Calculated properties

With r2SCAN+rVV10, we obtain for the (11-20) surface of Zr3NbN4 (space group R-3m) (6.4 Å film) a surface energy per unit area of 2.99 J/m2. With PBEsol, we obtain for the (001) surface of NiAu8 (space group I4/mmm) (8.0 Å film) a surface energy per unit area of 1.30 J/m2. Calculations on a KBS₂(101̄1) slab (space group #167) (10.7 Å slab) with HSE12s (remark: doubtful: it includes the strain energy of another functional's geometry) yield a surface energy per unit area of 0.16 J/m2. Calculations on the (100) surface of Ta2Nb4CN5 (space group C2/m) (16.9 Å film) with r2SCAN yield a surface energy per unit area of 2.61 J/m2. Calculations on a ScAg₈(110) slab (space group #139) (12.2 Å slab) with r2SCAN yield a surface energy per unit area of 0.93 J/m2. Calculations on a Sc₂S₃(100) slab (space group #70) (3.7 Å slab) with r2SCAN yield a surface energy per unit area of 0.86 J/m2. Calculations on the (10-10) surface of delafossite AgInO2 (space group R-3m) (4.7 Å film) with WC (remark: doubtful: it includes the strain energy of another functional's geometry) yield a surface energy per unit area of 1.60 J/m2. Calculations on an AgZnGa(112̄0) slab (space group #156) (4.4 Å slab) with PBEsol yield a surface energy per unit area of 0.92 J/m2. With vdW-DF-cx, we obtain for a CrBr₂(001) slab (space group #136) (5.6 Å slab) (remark: doubtful: it includes the strain energy of another functional's geometry) a surface energy per unit area of 0.66 J/m2. With BEEF-vdW, we obtain for a ScGaAl(001) slab (space group #62) (7.9 Å slab) (remark: doubtful: it includes the strain energy of another functional's geometry) a surface energy per unit area of 1.34 J/m2. With r2SCAN, we obtain for a Nb₂S(100) slab (space group #12) (6.8 Å slab) a surface energy per unit area of 1.10 J/m2. With r2SCAN, we obtain for the (10-10) surface of Pb4S2SeTe (space group R-3m) (6.2 Å film) a surface energy per unit area of 0.39 J/m2. Calculations on a TiNi₂Si₃(101) slab (space group #139) (3.7 Å slab) with PET-OMat-S (machine-learned potential) yield a surface energy per unit area of 1.82 J/m2. Calculations on an InGaS₂(010) slab (space group #11) (7.3 Å slab) with r2SCAN yield a surface energy per unit area of 0.27 J/m2. With HISS, we obtain for an alpha-OsP₄(010) slab (space group #14) (9.3 Å slab) (remark: doubtful: it includes the strain energy of another functional's geometry) a surface energy per unit area of 1.90 J/m2. With r2SCAN, we obtain for the (001) surface of Cu6Zn5Ge (space group P2/m) (12.7 Å film) a surface energy per unit area of 1.18 J/m2. With TM, we obtain for the (10-10) surface of Co2AuCuSn4 (space group P-3m1) (10.5 Å film) (remark: doubtful: it includes the strain energy of another functional's geometry) a surface energy per unit area of 1.33 J/m2. Calculations on the (100) surface of Pd8Au (space group I4/mmm) (16.5 Å film) with SG4 (remark: doubtful: it includes the strain energy of another functional's geometry) yield a surface energy per unit area of 1.94 J/m2. With r2SCAN+SOC, we obtain for the (11-20) surface of KNaCu2Te2 (space group P-3m1) (11.0 Å film) (remark: doubtful: it includes the strain energy of another functional's geometry) a surface energy per unit area of 0.43 J/m2. Calculations on a La₂FeAlO₆(100) slab (space group #87) (5.4 Å slab) with HISS (remark: not the ground state; doubtful: it includes the strain energy of another functional's geometry) yield a surface energy per unit area of 1.12 J/m2. With LDA, we obtain for a GaTaO₄(110) slab (space group #109) (11.6 Å slab) (remark: doubtful: it includes the strain energy of another functional's geometry) a surface energy per unit area of 1.37 J/m2. With vdW-DF3-opt2, we obtain for a TaNi₂Al₃(110) slab (space group #123) (8.1 Å slab) (remark: doubtful: it includes the strain energy of another functional's geometry) a surface energy per unit area of 2.05 J/m2. With PBEsol, we obtain for a Sc₆ZnBi₂(101̄0) slab (space group #189) (20.2 Å slab) a surface energy per unit area of 1.14 J/m2. Calculations on the (100) surface of Y4CS3 (space group I4/mmm) (8.1 Å film) with r2SCAN yield a surface energy per unit area of 0.70 J/m2.